Simulation summary

crystal & symmetry & theory & result & expt. \\
\hline
LiF & Fm-3m & r²SCAN+rVV10 & density 2.75 g/cm³; energy above competing phases -767 meV/atom; cohesive energy 4.46 eV/atom & density 2.638 g/cm³ (NaCl structure), cohesive energy 4.42 eV per atom (six-coordinate structure) \\
LaOS & Cmce, #64 & vdW-DF-cx & density 5.45 g/cm³; energy above competing phases -14 meV/atom & - \\
intermetallic Mo2CoBe3 & P63/mmc, #194 & DFT-r2SCAN & density 7.16 g/cm³; energy above competing phases -7 meV/atom; cohesive energy 4.82 eV/atom; states at Fermi level 0.31 per eV per atom & - \\
NaBaVO4 (sodium barium vanadium oxide) & P-3m1, #164 & r²SCAN+U & density 4.14 g/cm³ & - \\
K4BeP2 (potassium beryllium phosphide) & R-3m, #166 & r²SCAN+rVV10 & density 1.71 g/cm³; energy above competing phases -55 meV/atom; cohesive energy 2.61 eV/atom & - \\
KMoF5 & P4/mmm & DFT-PBE & density 2.91 g/cm³; energy above competing phases 5 meV/atom; cohesive energy 4.47 eV/atom & - \\
In2ZrF6 (indium zirconium fluoride) & P-3m1, #164 & DFT-PBE & density 3.24 g/cm³; cohesive energy 4.83 eV/atom & - \\
NaClO4·H2O & C2/c & r²SCAN+rVV10 & density 2.18 g/cm³; energy above competing phases 41 meV/atom; cohesive energy 3.20 eV/atom & density 2.02 g/cm³ \\
CsYMnSe3 (cesium yttrium manganese selenide) & Cmcm, #63 & r²SCAN+rVV10 & density 4.71 g/cm³; energy above competing phases -8 meV/atom; cohesive energy 4.48 eV/atom & - \\
Mn2V3O8 & C2/m & r²SCAN+U & density 4.53 g/cm³ & - \\
Al2N2O2Si & P21/m, #11 & DFT-r2SCAN & density 3.01 g/cm³; energy above competing phases 106 meV/atom; cohesive energy 6.08 eV/atom & Al2N2O2Si (phase not stated): density 3.1 g/cm³ \\
intermetallic IrPb2 & Fd-3m, #227 & DFT-r2SCAN & density 12.09 g/cm³; energy above competing phases 252 meV/atom; cohesive energy 4.00 eV/atom; states at Fermi level 0.32 per eV per atom & - \\